Relaxed structures from a DFT study of Al on Zr's site near the interface of amorphous ZrO2 on amorphous Al2O3

They can include metastable forms and reference structures, such as a clean host or a free molecule. Learned potentials proposed many of the starting structures, and made any amorphous part.

A periodic cell (Al53O158Zr39, charge +1), relaxed in r2SCAN:
250
Lattice="11 0 0 0 11 0 0 0 23.5601" pbc="T T T"
Al 3.268 7.112 0.104
O 0.704 4.489 0.155
Zr 0.016 6.541 0.157
Zr 4.613 2.201 0.392
Zr 1.104 9.442 0.377
O 9.601 3.068 0.523
O 7.071 7.236 0.527
O 2.305 0.123 0.572
O 3.711 5.379 0.564
Zr 8.126 1.752 0.816
O 10.085 8.259 1.049
Zr 8.034 8.901 1.067
Zr 4.487 9.949 1.075
O 1.649 7.534 1.28
O 8.617 10.905 1.435
O 4.365 7.72 1.463
O 7.422 4.96 1.581
O 0.852 1.917 1.656
O 6.314 9.797 1.787
Zr 5.335 5.75 1.887
O 4.341 1.018 1.979
O 4.998 3.619 2
O 10.227 5.83 2.121
Zr 0.015 3.775 2.161
O 0.731 9.815 2.383
O 6.966 1.548 2.582
Zr 2.088 0.558 2.74
O 3.32 9.813 2.754
Zr 10.651 8.033 3.052
O 8.499 8.888 3.128
O 1.568 4.17 3.258
Zr 3 7.866 3.326
Zr 8.295 5.305 3.365
O 3.917 6.046 3.413
O 6.638 6.648 3.408
Zr 5.241 2.33 3.541
Zr 7.476 10.741 3.51
O 9.509 3.571 3.559
O 1.255 7.068 3.906
O 3.336 1.557 4.09
O 9.148 0.749 4.181
O 6.989 3.879 4.212
O 9.385 6.906 4.41
O 1.065 0.711 4.492
O 6.045 9.489 4.457
O 4.458 3.809 4.708
Zr 2.708 4.876 4.694
Zr 7.457 7.904 4.891
O 10.878 8.925 4.966
O 6.62 1.365 5.142
Zr 8.459 2.497 5.057
O 3.468 8.26 5.293
Zr 10.47 10.811 5.478
O 8.43 9.718 5.597
O 7.496 5.954 5.766
Zr 2.522 1.337 5.946
O 2.001 3.299 5.997
Zr 5.849 4.679 5.977
O 1.545 5.862 6.115
Zr 10.849 7.062 6.066
O 4.332 0.418 6.219
Zr 4.85 9.433 6.188
O 10.106 1.995 6.313
O 10.147 5.063 6.315
O 4.116 5.79 6.43
O 7.56 3.395 6.72
O 6.555 8.329 6.716
O 1.442 10.859 6.799
O 4.842 3.183 7.187
Zr 5.967 1.465 7.326
Zr 0.658 4.043 7.347
O 1.067 8.091 7.391
Zr 2.858 6.941 7.505
O 10.037 10.382 7.466
Zr 8.432 5.204 7.587
Zr 7.899 9.747 7.582
O 7.95 0.828 7.712
O 9.374 7.219 7.676
O 5.882 10.444 7.944
O 6.339 5.268 8.022
O 3.732 8.782 7.981
Zr 9.841 1.543 8.35
O 1.069 2.233 8.438
Zr 0.88 9.891 8.418
O 9.846 3.796 8.476
O 1.42 5.549 8.5
O 3.659 0.965 8.838
Zr 4.982 4.172 9.007
O 6.128 2.408 9.219
O 3.878 6.202 9.399
O 8.519 9.264 9.494
Zr 4.241 10.125 9.528
O 8.465 5.604 9.647
O 10.696 0.179 9.672
O 3.064 3.705 9.713
Al 2.433 1.974 9.78
Zr 9.386 7.359 9.929
O 2.146 10.237 9.98
O 1.615 7.627 10.128
O 0.338 8.336 10.062
O 5.935 8.491 10.112
O 9.095 2.139 10.16
Zr 1.993 5.414 10.428
O 0.697 3.927 10.665
Zr 9.581 4.071 10.672
O 5.773 10.933 10.722
O 5.565 4.131 11.038
Zr 4.754 7.192 11.016
Zr 5.745 1.886 11.133
O 10.556 6.103 11.146
Zr 7.335 9.662 11.169
O 3.814 1.738 11.336
O 3.738 8.907 11.345
O 1.409 1.589 11.444
Zr 10.206 0.87 11.513
O 8.486 7.906 11.635
Zr 1.659 9.087 11.748
O 8.158 0.443 11.931
O 3.154 6.177 12.04
O 8.25 4.411 12.198
O 6.28 6.529 12.22
O 10.251 2.75 12.34
Al 0.936 3.228 12.295
Al 6.536 4.767 12.323
O 10.985 10.13 12.353
Al 2.809 1.314 12.751
Al 10.777 6.315 12.908
O 6.487 2.253 12.983
O 1.098 7.523 13.062
O 6.968 9.137 13.142
O 0.769 4.848 13.193
Al 7.595 7.384 13.152
O 2.165 10.577 13.329
Al 8.104 1.399 13.544
O 2.226 2.893 13.493
O 4.291 0.7 13.726
O 9.115 6.33 13.705
Al 2.729 6.668 13.765
O 9.793 0.752 13.868
O 6.628 4.676 14.092
O 3.522 8.278 14.118
Al 0.312 10.73 14.111
Al 8.411 4.585 14.192
Al 5.613 1.604 14.411
Al 3.626 10.104 14.403
O 8.642 2.853 14.498
O 4.385 5.934 14.555
O 7.007 0.514 14.704
Al 1.528 4.125 14.811
Al 6.864 9.739 14.818
O 6.783 7.366 14.9
O 0.84 1.231 15.079
Al 10.22 2.161 15.095
Al 4.9 7.6 15.147
O 1.976 5.868 15.235
Al 5.37 4.687 15.307
O 5.189 9.538 15.405
O 10.843 9.659 15.411
O 10.825 3.883 15.455
O 5.175 2.883 15.556
O 8.236 9.215 15.806
O 3.077 10.855 15.911
O 8.427 5.241 15.982
O 2.375 3.225 16.146
Al 8.201 7.345 16.095
Al 2.188 1.377 16.206
O 9.977 7.107 16.385
O 9.63 1.244 16.504
Al 10.236 5.212 16.615
Al 9.317 10.444 16.555
Al 0.06 8.471 16.698
O 4.33 7.378 16.812
Al 2.252 6.269 16.982
O 5.833 4.927 17.057
Al 4.343 10.337 17.158
Al 5.478 2.45 17.318
O 1.63 7.935 17.342
O 5.277 0.777 17.395
O 7.226 2.873 17.515
Al 7.625 4.676 17.503
O 0.711 5.516 17.535
Al 8.484 1.674 17.743
O 7.352 7.177 17.672
O 10.333 9.703 17.82
O 8.007 10.989 17.805
O 2.459 1.565 17.917
Al 2.508 3.409 17.952
Al 5.605 7.64 17.985
O 9.57 4.379 18.108
O 3.181 5.197 18.06
O 5.543 9.371 18.17
O 2.971 10.087 18.365
O 4.38 3.18 18.584
Al 4.884 4.997 18.638
Al 2.139 8.67 18.879
Al 6.899 10.224 18.901
O 1.144 3.556 19.133
Al 0.125 5.057 19.218
O 7.591 5.118 19.246
O 9.091 2.063 19.321
Al 2.658 0.514 19.43
O 5.3 6.603 19.355
Al 10.678 10.382 19.422
Al 7.997 6.951 19.456
O 0.832 0.644 19.726
O 9.731 6.844 19.655
O 7.655 8.83 19.703
Al 8.789 3.84 19.778
O 0.676 8.992 19.837
O 1.115 6.236 20.17
O 3.038 7.916 20.166
O 6.672 0.417 20.268
Al 0.968 2.315 20.384
O 5.322 4.434 20.448
O 2.723 1.997 20.464
Al 3.954 3.209 20.57
Al 0.003 7.553 20.595
O 9.426 10.784 20.568
Al 8.233 1.275 20.716
O 10.233 4.234 20.741
O 3.713 10.62 20.754
Al 2.678 6.304 21.011
O 7.815 3.042 21.07
Al 5.692 6.077 21.181
O 7.254 6.936 21.188
O 2.959 4.515 21.342
Al 5.245 0.261 21.434
Al 7.229 8.676 21.409
Al 3.94 8.865 21.396
O 5.036 2.213 21.599
O 5.642 9.347 21.683
Al 6.351 3.453 21.856
O 4.298 6.937 21.948
O 0.413 2.399 22.093
O 0.053 8.061 22.303
Al 9.502 10.609 22.317
O 8.426 0.985 22.491
Al 10.307 3.834 22.553
O 6.334 5.059 22.609
O 8.381 9.273 22.599
O 1.929 6.333 22.666
O 9.383 5.483 22.952
Al 2.464 4.524 23.107
O 3.107 8.901 23.067
O 0.041 10.944 23.066
O 5.075 0.308 23.219
O 2.733 2.749 23.429
Al 1.237 1.504 23.476
O 6.558 2.677 23.513
Al 7.71 5.702 23.508

A periodic cell (Al53O158Zr39, charge +2, net moment 1 μB), relaxed in r2SCAN:
250
Lattice="11 0 0 0 11 0 0 0 23.5601" pbc="T T T"
Al 3.27 7.11 0.073
O 0.695 4.487 0.159
Zr 0.009 6.536 0.15
Zr 4.606 2.222 0.388
Zr 1.102 9.435 0.357
O 9.597 3.066 0.528
O 7.063 7.228 0.539
O 2.301 0.122 0.569
O 3.704 5.382 0.551
Zr 8.116 1.759 0.817
O 10.085 8.259 1.048
Zr 4.481 9.957 1.04
Zr 8.029 8.896 1.055
O 1.651 7.524 1.279
O 4.36 7.736 1.423
O 8.593 10.913 1.468
O 7.427 4.952 1.57
O 0.85 1.914 1.66
O 6.306 9.797 1.769
Zr 5.328 5.762 1.86
O 4.334 1.05 1.974
O 4.996 3.649 1.991
O 10.204 5.826 2.123
Zr 0.008 3.768 2.161
O 0.766 9.781 2.39
O 6.967 1.58 2.616
Zr 2.087 0.549 2.733
O 3.343 9.835 2.726
Zr 10.635 8.027 3.05
O 8.49 8.885 3.114
O 1.572 4.211 3.218
Zr 2.95 7.891 3.24
Zr 8.297 5.302 3.338
O 3.899 6.095 3.381
O 6.63 6.632 3.402
Zr 5.206 2.37 3.545
Zr 7.448 10.736 3.467
O 9.493 3.573 3.583
O 1.23 7.039 3.917
O 3.338 1.535 4.109
O 9.077 0.75 4.245
O 6.956 3.894 4.235
O 9.369 6.915 4.414
O 1.017 0.725 4.471
O 6.034 9.516 4.45
O 4.4 3.873 4.699
Zr 2.661 4.982 4.66
Zr 7.442 7.886 4.86
Zr 8.373 2.512 5.049
O 10.886 8.962 4.956
O 6.485 1.419 5.176
O 3.414 8.31 5.198
Zr 10.425 10.834 5.515
O 8.427 9.661 5.604
O 7.471 5.953 5.796
Zr 2.417 1.406 5.909
O 1.886 3.369 5.883
Zr 5.792 4.711 6
Zr 10.843 7.169 6.079
Zr 4.795 9.38 6.129
O 1.515 5.913 6.171
O 4.167 0.364 6.329
O 10.091 2.013 6.352
O 10.138 5.168 6.372
O 4.09 5.837 6.483
O 6.498 8.259 6.663
O 1.306 0.001 6.837
O 7.645 3.414 6.763
O 4.832 3.196 7.177
Zr 5.825 1.386 7.3
Zr 0.634 4.12 7.283
O 1.057 8.155 7.432
O 9.953 10.39 7.504
O 7.811 0.756 7.624
Zr 8.41 5.241 7.585
Zr 2.799 6.923 7.63
Zr 7.863 9.611 7.559
O 9.3 7.377 7.655
O 5.865 10.328 7.911
O 3.778 8.7 7.979
O 6.332 5.225 8.067
Zr 9.497 1.589 8.297
O 1.655 2.255 8.352
O 9.93 3.726 8.468
O 1.446 5.492 8.547
Zr 0.796 9.974 8.475
O 4.142 1.101 8.84
Zr 4.955 4.138 9.026
O 6.095 2.336 9.214
O 3.945 6.065 9.477
O 8.474 9.329 9.523
Zr 4.386 9.98 9.51
O 10.744 0.528 9.553
O 8.589 5.642 9.602
O 2.336 10.678 9.706
O 3.041 3.557 9.769
Al 2.575 1.699 9.926
Zr 9.483 7.475 9.918
O 1.982 7.555 10.091
O 5.882 8.467 10.134
O 0.15 8.738 10.116
O 8.865 2.211 10.172
Zr 1.961 5.408 10.498
O 0.659 3.901 10.656
Zr 9.573 4.077 10.652
O 5.84 10.905 10.684
O 5.585 4.041 11.053
O 10.678 6.181 11.118
Zr 4.696 7.161 11.07
Zr 5.806 1.837 11.17
Zr 7.355 9.641 11.21
O 3.846 1.581 11.348
O 3.668 8.948 11.291
Zr 10.184 0.888 11.477
O 1.424 1.556 11.5
O 8.485 7.868 11.615
Zr 1.568 8.979 11.7
O 8.157 0.426 11.952
O 3.174 6.115 12.108
O 8.264 4.437 12.19
O 6.261 6.509 12.21
O 10.241 2.721 12.306
Al 0.94 3.197 12.285
Al 6.543 4.744 12.325
O 10.977 10.172 12.319
Al 2.805 1.267 12.798
Al 10.79 6.305 12.901
O 6.492 2.226 13.018
O 1.117 7.529 13.067
O 0.773 4.832 13.165
Al 7.604 7.351 13.153
O 6.986 9.107 13.164
O 2.16 10.525 13.319
O 2.25 2.894 13.481
Al 8.119 1.383 13.576
O 9.137 6.323 13.696
O 4.288 0.68 13.766
Al 2.78 6.64 13.813
O 9.801 0.749 13.88
O 6.643 4.67 14.088
O 3.567 8.249 14.102
Al 0.325 10.727 14.094
Al 8.427 4.582 14.2
Al 3.615 10.069 14.406
Al 5.617 1.573 14.46
O 8.66 2.851 14.495
O 4.404 5.922 14.588
O 7.023 0.492 14.724
Al 1.545 4.102 14.808
Al 6.876 9.72 14.84
O 6.802 7.343 14.906
O 0.862 1.23 15.06
Al 10.236 2.153 15.104
O 1.978 5.849 15.237
Al 4.93 7.591 15.168
Al 5.397 4.677 15.32
O 10.838 3.879 15.444
O 5.198 9.519 15.411
O 10.851 9.654 15.394
O 5.19 2.887 15.561
O 8.247 9.202 15.822
O 3.056 10.809 15.915
O 8.437 5.235 15.983
O 2.385 3.205 16.145
Al 8.214 7.338 16.111
Al 2.197 1.353 16.21
O 9.991 7.099 16.38
O 9.649 1.242 16.513
Al 10.246 5.205 16.613
Al 9.329 10.441 16.554
Al 0.071 8.469 16.686
O 4.345 7.381 16.826
Al 2.253 6.255 16.99
O 5.851 4.922 17.067
Al 4.345 10.322 17.155
O 5.272 0.775 17.321
Al 5.487 2.448 17.321
O 1.638 7.926 17.333
O 7.236 2.864 17.52
Al 7.641 4.667 17.512
O 0.718 5.503 17.535
O 7.36 7.175 17.683
Al 8.498 1.671 17.751
O 10.349 9.7 17.812
O 8.02 10.985 17.81
O 2.467 1.552 17.92
Al 2.515 3.396 17.951
Al 5.616 7.646 18.001
O 9.573 4.373 18.106
O 3.191 5.185 18.059
O 5.554 9.38 18.179
O 2.979 10.08 18.371
O 4.389 3.17 18.587
Al 4.895 4.994 18.64
Al 2.141 8.664 18.871
Al 6.92 10.216 18.91
O 1.149 3.546 19.13
Al 0.132 5.047 19.217
O 9.096 2.064 19.331
O 7.598 5.111 19.256
Al 2.659 0.507 19.434
O 5.309 6.601 19.364
Al 10.682 10.377 19.418
Al 7.999 6.941 19.467
O 0.834 0.638 19.729
O 9.731 6.84 19.66
O 7.655 8.818 19.716
Al 8.796 3.838 19.786
O 0.681 8.988 19.836
O 1.117 6.235 20.158
O 3.044 7.91 20.156
O 6.677 0.417 20.267
Al 0.969 2.31 20.384
O 5.326 4.432 20.448
O 2.724 1.992 20.469
Al 3.954 3.206 20.566
Al 0.005 7.55 20.591
O 9.427 10.78 20.563
Al 8.236 1.276 20.723
O 10.243 4.234 20.742
O 3.721 10.62 20.751
Al 2.677 6.3 20.998
O 7.829 3.045 21.088
Al 5.687 6.074 21.183
O 7.256 6.927 21.208
O 2.96 4.514 21.337
Al 5.248 0.268 21.431
Al 7.223 8.669 21.419
Al 3.939 8.868 21.382
O 5.04 2.215 21.595
O 5.639 9.347 21.703
Al 6.351 3.454 21.852
O 4.293 6.939 21.945
O 0.406 2.392 22.094
O 0.053 8.062 22.303
Al 9.504 10.604 22.308
O 8.425 0.976 22.499
Al 10.303 3.828 22.55
O 6.316 5.057 22.618
O 8.384 9.269 22.601
O 1.918 6.329 22.654
O 9.38 5.482 22.948
O 3.085 8.904 23.046
Al 2.454 4.524 23.099
O 0.032 10.94 23.077
O 5.075 0.328 23.215
O 2.722 2.752 23.425
Al 1.236 1.506 23.475
O 6.558 2.681 23.514
Al 7.705 5.702 23.493

A periodic cell (Al53O158Zr39, charge +3), relaxed in r2SCAN:
250
Lattice="11 0 0 0 11 0 0 0 23.5601" pbc="T T T"
Al 3.267 7.111 0.119
O 0.713 4.482 0.158
Zr 0.023 6.532 0.166
Zr 4.611 2.193 0.393
Zr 1.103 9.436 0.376
O 9.603 3.063 0.53
O 7.077 7.229 0.512
O 2.309 0.115 0.575
O 3.722 5.378 0.562
Zr 8.126 1.752 0.822
O 10.087 8.254 1.049
Zr 8.038 8.887 1.064
Zr 4.481 9.947 1.083
O 1.658 7.53 1.278
O 8.615 10.897 1.431
O 4.369 7.722 1.471
O 7.422 4.95 1.583
O 0.86 1.915 1.656
O 6.319 9.802 1.787
Zr 5.332 5.741 1.894
O 4.349 1.011 1.975
O 4.995 3.611 1.997
O 10.229 5.826 2.121
Zr 0.019 3.768 2.169
O 0.73 9.813 2.383
O 6.976 1.549 2.591
Zr 2.08 0.547 2.739
O 3.319 9.811 2.762
Zr 10.645 8.034 3.055
O 8.496 8.881 3.125
O 1.573 4.167 3.258
Zr 3.005 7.866 3.334
Zr 8.298 5.298 3.365
O 3.919 6.045 3.418
O 6.641 6.646 3.405
Zr 5.243 2.325 3.541
Zr 7.479 10.735 3.507
O 9.508 3.57 3.567
O 1.252 7.079 3.909
O 3.352 1.516 4.1
O 9.141 0.751 4.184
O 6.981 3.877 4.214
O 9.381 6.903 4.413
O 1.053 0.714 4.489
O 6.038 9.49 4.458
O 4.446 3.795 4.709
Zr 2.705 4.88 4.695
Zr 7.452 7.892 4.888
O 10.86 8.929 4.969
Zr 8.446 2.496 5.056
O 6.601 1.361 5.154
O 3.466 8.256 5.307
Zr 10.458 10.824 5.482
O 8.418 9.716 5.59
O 7.489 5.949 5.767
Zr 2.497 1.35 5.931
O 1.982 3.303 5.991
Zr 5.836 4.675 5.977
O 1.529 5.861 6.114
Zr 10.834 7.065 6.074
Zr 4.846 9.43 6.197
O 4.3 0.424 6.276
O 10.098 1.989 6.319
O 10.133 5.066 6.32
O 4.104 5.782 6.427
O 7.553 3.389 6.726
O 6.545 8.326 6.713
O 1.421 10.888 6.817
O 4.835 3.188 7.196
Zr 5.963 1.472 7.335
Zr 0.648 4.057 7.34
O 1.065 8.099 7.384
Zr 2.852 6.942 7.497
O 10.02 10.373 7.467
Zr 8.42 5.199 7.588
Zr 7.891 9.736 7.585
O 7.943 0.823 7.722
O 9.362 7.223 7.679
O 6.331 5.275 8.02
O 3.74 8.776 7.986
O 5.879 10.442 7.951
Zr 9.81 1.54 8.35
Zr 0.865 9.891 8.417
O 1.099 2.242 8.454
O 9.853 3.786 8.479
O 1.413 5.554 8.498
O 3.709 1.008 8.878
Zr 4.976 4.182 9.009
O 6.141 2.421 9.222
O 3.872 6.205 9.4
O 8.506 9.261 9.499
Zr 4.256 10.08 9.548
O 8.46 5.597 9.648
O 10.691 0.191 9.668
O 3.061 3.719 9.734
Al 2.431 1.992 9.807
Zr 9.376 7.358 9.929
O 2.16 10.253 9.96
O 1.605 7.637 10.122
O 0.327 8.345 10.062
O 5.909 8.5 10.112
O 9.076 2.143 10.166
Zr 1.986 5.419 10.423
O 0.691 3.926 10.67
Zr 9.573 4.072 10.674
O 5.767 10.936 10.727
O 5.56 4.133 11.04
Zr 4.747 7.177 11.023
Zr 5.749 1.89 11.124
O 10.552 6.106 11.148
Zr 7.331 9.664 11.176
O 3.807 1.738 11.333
O 3.726 8.898 11.346
Zr 10.196 0.873 11.511
O 1.404 1.59 11.455
O 8.473 7.904 11.636
Zr 1.645 9.097 11.732
O 8.152 0.44 11.937
O 3.145 6.177 12.043
O 8.249 4.42 12.209
O 6.271 6.527 12.229
O 10.243 2.75 12.345
Al 0.928 3.233 12.301
Al 6.531 4.765 12.324
O 10.975 10.133 12.348
Al 2.799 1.313 12.752
Al 10.767 6.325 12.908
O 6.485 2.255 12.98
O 1.093 7.532 13.062
O 6.952 9.136 13.148
O 0.753 4.852 13.208
Al 7.585 7.387 13.154
O 2.158 10.572 13.328
Al 8.101 1.4 13.547
O 2.227 2.901 13.493
O 4.277 0.702 13.734
O 9.107 6.342 13.718
Al 2.708 6.686 13.75
O 9.788 0.751 13.875
O 6.62 4.67 14.096
O 3.525 8.277 14.122
Al 0.307 10.728 14.102
Al 8.408 4.588 14.18
Al 5.608 1.605 14.402
Al 3.615 10.101 14.401
O 8.646 2.858 14.5
O 4.378 5.925 14.563
O 7 0.519 14.71
Al 1.536 4.129 14.808
Al 6.861 9.744 14.821
O 6.77 7.36 14.909
O 0.844 1.236 15.066
Al 10.222 2.16 15.093
Al 4.899 7.598 15.143
O 1.99 5.876 15.235
Al 5.363 4.671 15.305
O 5.184 9.539 15.422
O 10.845 9.666 15.413
O 10.837 3.883 15.474
O 5.171 2.873 15.562
O 8.239 9.209 15.796
O 3.071 10.845 15.92
O 8.437 5.236 15.984
O 2.382 3.227 16.144
Al 8.205 7.345 16.083
Al 2.19 1.379 16.189
O 9.986 7.105 16.39
O 9.641 1.244 16.505
Al 9.323 10.442 16.539
Al 10.245 5.225 16.604
Al 0.063 8.478 16.699
O 4.307 7.363 16.811
Al 2.303 6.3 16.971
O 5.826 4.923 17.056
Al 4.358 10.32 17.145
Al 5.481 2.448 17.319
O 1.635 7.944 17.35
O 5.256 0.777 17.419
O 7.23 2.871 17.513
Al 7.606 4.67 17.475
O 0.73 5.54 17.532
Al 8.484 1.665 17.735
O 7.36 7.167 17.668
O 10.325 9.7 17.821
O 7.995 10.986 17.78
O 2.461 1.568 17.91
Al 2.522 3.422 17.941
Al 5.608 7.627 17.975
O 9.594 4.396 18.125
O 3.184 5.199 18.055
O 5.553 9.357 18.165
O 2.988 10.088 18.377
O 4.375 3.179 18.581
Al 4.88 4.994 18.637
Al 2.139 8.67 18.892
Al 6.912 10.214 18.895
O 1.147 3.578 19.113
Al 0.122 5.105 19.235
O 7.636 5.111 19.223
O 9.105 2.054 19.31
O 5.309 6.593 19.346
Al 2.646 0.528 19.424
Al 8.028 6.97 19.441
Al 10.672 10.387 19.417
O 9.768 6.809 19.649
O 0.823 0.664 19.697
O 7.701 8.833 19.69
Al 8.815 3.815 19.783
O 0.679 9.004 19.843
O 1.14 6.254 20.172
O 3.056 7.924 20.165
O 6.684 0.418 20.25
O 2.702 2.024 20.445
Al 0.928 2.335 20.38
O 5.353 4.43 20.428
Al 3.969 3.211 20.564
Al 0.019 7.561 20.61
O 9.434 10.791 20.574
Al 8.242 1.268 20.716
O 10.266 4.209 20.739
O 3.698 10.647 20.746
Al 2.7 6.311 21.019
O 7.827 3.037 21.062
Al 5.708 6.074 21.184
O 7.267 6.936 21.155
O 2.987 4.522 21.334
Al 5.263 0.265 21.421
Al 7.244 8.675 21.394
Al 3.95 8.853 21.407
O 5.043 2.205 21.58
O 5.649 9.356 21.619
Al 6.365 3.441 21.858
O 4.314 6.94 21.944
O 0.411 2.388 22.096
O 0.063 8.06 22.311
Al 9.502 10.611 22.327
O 8.421 0.984 22.492
Al 10.316 3.827 22.569
O 6.354 5.053 22.595
O 8.381 9.27 22.595
O 1.939 6.327 22.666
O 9.392 5.474 22.945
Al 2.474 4.521 23.107
O 3.119 8.899 23.065
O 0.043 10.941 23.07
O 5.065 0.29 23.202
O 2.739 2.743 23.412
Al 1.239 1.496 23.479
O 6.555 2.666 23.508
Al 7.721 5.687 23.517
